rev-vdW-DF2 gives the reaction Ru(cymene)(tmm)* → Ru(cyclo[C(CH(CH3)2)CHCHC(CH2)CHCH])(tmm)* + H* on Ru(0001) precovered with 5.0 H per nm² (1.59 nm² cell, cymene: p-cymene, tmm: trimethylenemethane) (remark: the search may have missed a lower arrangement of the layer) a breaking C-H bond distance at the TS of 1.44 Å, an imaginary frequency of the transition state (magnitude, rigid slab) of 869 1/cm, a transition-state net Bader charge of the adsorbate of -0.13 e and a ZPVE correction to the forward barrier height of -0.13 eV.